At the r2SCAN-D4/SMD//B3LYP-D4 level, HF-assisted hydrolysis of the Si–H bond of the silicon cluster model SiH(SiH$_3$)$_2$-H in aqueous solution (explicit solvation by 3 further H2O, 1 mol dm⁻³ etchant, by an associative mechanism) (remark: this method missed its lab check; in ωB97M-V/SMD it lies below a neighboring minimum, so is no barrier from that side) shows a ΔG‡ of TS2 (Si–H scission with H transfer, 25 °C) measured from the separated reactants of 109.5 kJ/mol.
According to RPBE//rev-vdW-DF2, CO overlayer on Mo(110) (slab cell with a surface area of 1.12 nm²) has a mean adsorption energy (per adsorbate, negative for favorable adsorption) at a surface density of 12.5 nm⁻² of -1.12 eV and a mean adsorption energy (per adsorbate, negative for favorable adsorption) at a surface density of 14.3 nm⁻² of -1.00 eV.
At the r2SCAN molecular dynamics level, a lattice N atom given an initial recoil energy in AlN (P6$_3$mc, hexagonal) (wurtzite-type, 192-atom supercell at 0 K, one trajectory, recoil atom 4-fold coordinated by Al, launched with 61.6 eV along [0.19 0.81 -1 0.17], 14° from head-on with a bonding partner, Al atom 1.8 Å along the launch line and 0.4 Å off it) shows an instantaneous KE of the primary recoil (t = 26.04 fs) of 3.45 eV, an instantaneous KE of the primary recoil (t = 38.42 fs) of 1.73 eV, an instantaneous KE of the primary recoil (t = 58.45 fs) of 0.74 eV, an instantaneous KE of the primary recoil (t = 88.06 fs) of 0.79 eV, an instantaneous KE of the primary recoil (t = 130.55 fs) of 0.51 eV and an instantaneous KE of the primary recoil (t = 195.73 fs) of 0.55 eV.
According to LAK on r2SCAN geometries, an In atom (neighbours O at 2.10, 2.14, 2.18, 2.21 and 2.23 Å; H at 2.05 Å; nearest metal In at 3.21 Å; 2.05 Å from the defect) at an O vacancy holding two H (charge +2; as one H on metal and a hydroxyl; the missing O was bonded to 3 In and 1 Ga; nearest metals In at 2.2 Å, In at 2.2 Å, In at 2.3 Å, Ga at 2.4 Å and In at 3.1 Å) in amorphous multicomponent oxide with In, Ga and Zn cations in a mole ratio of 4:1:1 (remark: such values missed their lab check, which had only other elements; a learned potential made the glass) has a quadrupole coupling constant C_Q of ¹¹⁵In of -110 MHz and an electric field gradient asymmetry parameter of 0.80.
At the PBE0-D3(BJ) level, the gas-phase reaction B(OMe)3 + HF → BF(OMe)2 + MeOH shows an absolute wavenumber of the transition state's imaginary normal mode of 909 cm⁻¹, a breaking F-H bond length in the transition state of 1.209 Å, a breaking B-O bond length in the transition state of 1.521 Å, an O-H distance of the forming bond at the TS of 1.148 Å and a B-F distance of the forming bond at the TS of 1.777 Å.
At the PBEsol on rescaled r2SCAN geometries level, the Ta-Cl pair (Ta on Cu's site and Cl on Cu's site) in Cu (Fm-3m) (108-site supercell, 2.48 Å apart, on lattice sites 2.53 Å apart, sharing 4 host neighbours) (remark: the same calculation in r2SCAN missed its lab check on indium's pairs in Cu and Ag; the interaction reaches far, so further shells and periodic images may matter) shows a binding energy (positive for attraction) of 0.064 eV.
At the CCSD(T)//ωB97X-D3(BJ) level, the gas-phase dissociative ionization e⁻ + CoMe(CO)2 → Co(CO)2 + CH3⁺ + 2 e⁻ (remark: not checked against measurements) shows a 0 K thermochemical threshold energy of 11.55 eV.
According to LAK ΔSCF on r2SCAN geometries, an O atom (neighbours Ga at 1.78 Å (which has 4 O), Zn at 1.94 Å (4 O), Zn at 2.00 Å (3 O); 2.73 Å from the defect) at an O vacancy holding one H (charge +1; as H on metal; the missing O was bonded to 1 In, 1 Ga and 2 Zn; nearest metals Zn at 1.6 Å, In at 2.2 Å, Zn at 2.6 Å, Ga at 3.1 Å and In at 3.4 Å) in amorphous InGaZnO4 (cooled at 270 K/ps) (remark: not checked against measurements; a learned potential made the glass; includes a lasting rearrangement of the glass; without the cell's charged background, about 0.2 eV higher per unit of positive charge) has an oxygen 1s core-level binding energy minus its mean value in the film without defects of -0.18 eV.
According to transition-state theory on optB88-vdW//r2SCAN+rVV10, the reaction MoO2Cl2 → MoO2Cl2* (in which the surface's O-Si bond parts) at a full inhibitor layer of aniline (bound by aniline → C6H6N* + H*; 1.4 per nm²) on dried amorphous SiO2, with strained, exposed Si and 1.4 free OH per nm² (1.45 nm² cell, gas at 10 Pa) (remark: not checked against measurements; one patch of a glass that a learned potential made; the slab has a lower form; with estimated vibrations) has an Arrhenius parameter E$_a$ for the rate constant from the adsorbed state at 400 °C of 0.71 eV, a log10 of the rate constant from the adsorbed state in s⁻¹ at 400 °C of 7.9, a common logarithm of the rate coefficient for the reverse process (per second) at 400 °C of 4.6 and a log10 of the site-normalized forward reaction rate in s⁻¹ at 400 °C, treating the reaction as irreversible of -0.9.
At the RPBE + transition-state theory with a kT/h prefactor level, a near-interface N dangling bond with two Si back bonds for Si$_3$N$_4$ on polar-oriented GaN (3.3 Å into the amorphous Si3N4 from interface 2, the N face, (000-1), of GaN against Si3N4, total charge 0, reaction: N-H → bare N + H on a nearby anion) (remark: one path at one site in one model; not checked against measurements) shows a decadic logarithm of the ZPVE-corrected rate constant of the reverse reaction in s⁻¹ at 125 °C of 10.2 and a decadic logarithm of the ZPVE-corrected rate constant of the reverse reaction in s⁻¹ at 400 °C of 11.5.
At the r2SCAN + Landauer transport level, the asymmetric 52.2° Σ75 CSL boundary (3 $\bar{4}$ 0)/(2 $\bar{1}$1 10) decorated with carbon in NiAl (structure type CsCl) (minimum-energy arrangement found, solute density 3.25 atoms nm⁻²) (remark: this method missed its lab check on pure metals' clean boundaries; the solute changed the boundary's structure; may not be converged) shows an additional specific resistance due to the solute of 0.119 fΩ m², a resistance–area product (RA) of 0.841 fΩ m², a mean electron reflection probability for incidence from the (3 $\bar{4}$ 0) grain of 46.2 %, a mean electron reflection probability for incidence from the (2 $\bar{1}$1 10) grain of 46.7 % and a conductance per area from the Landauer formula of 0.5520 ×10¹⁵ S/m².
According to optB88-vdW//rev-vdW-DF2, the reaction NH2* + O* → NH* + OH* on Si-terminated IrSi(011) (axes b < a < c) (remark: the same calculation in rev-vdW-DF2 missed its lab check; a lower minimum lies just before the saddle) has an activation barrier from reactants adsorbed at infinite separation of 0.12 eV.